Computed values

At the HISS level, TiNb11 (space group Cmmm, No. 65) shows a calculated bandgap of 0.0 eV.
According to PBEsol, TiTaCo4Pt2 (space group Pmm2, No. 25) has a calculated bandgap of 0.0 eV.
According to PBE0-1/3, CsAlS2 (space group C2/c, No. 15) (under uniaxial strain of -1.5% in the [010] direction) has a calculated bandgap of 5.8 eV.
At the LDA level, PdAuSn2 (space group P-3m1) (at 2 GPa) shows a calculated bandgap of 0.0 eV.
At the r2SCAN level, RbCN (space group R3m, No. 160) (lattice parameters set to KCN values) shows a calculated bandgap of 5.1 eV.
At the mBJ level, Co2BiAsS2 (space group P2_1, No. 4) (lattice parameters set to Ir2BiAsS2 values) shows a calculated bandgap of 0.7 eV.
According to SCAN0, Ba2HfOS3 (space group Immm, No. 71) (biaxially strained by -0.5% in the (001) plane) has a calculated bandgap of 3.5 eV.
At the LDA level, C9H14F6N2O4 (space group P2_1, No. 4) shows a calculated bandgap of 4.7 eV.
At the HSE06 level, Cs2FeBrF6 (space group I4/mmm) (+2.4% uniaxial strain along [110], other dimensions held) shows a calculated bandgap of 3.2 eV.
According to r2SCAN, Fe3Ge (space group Pm-3m, No. 221) (under uniaxial strain of +2% in the [001] direction) has a calculated bandgap of 0.0 eV.
At the MVS level, zirconium(IV) selenide (space group R3m, No. 160) shows a calculated bandgap of 0.3 eV. In the lab, ZrSe2 (1T, P-3m1) shows a band gap of 1.1 eV.
According to vdW-DF2, Zr4Pd5In (space group P4/mmm, No. 123) (under uniaxial strain of +2% in the [110] direction) has a calculated bandgap of 0.0 eV.
According to PBEsol, PtPdGeSi (space group Pm, No. 6) (under uniaxial strain of +2% in the [001] direction) has a calculated bandgap of 0.0 eV.
According to r2SCAN+D3(BJ), calcium subnitride (space group R-3m, No. 166) has a calculated bandgap of 0.0 eV.
At the HSE06+D3 level, YAlCl6 (space group C2, No. 5) shows a calculated bandgap of 6.0 eV.
According to r2SCAN, Sr2Zn3Ga4Si (space group P-4m2, No. 115) (biaxially strained by +0.8% in the (001) plane) has a calculated bandgap of 0.0 eV.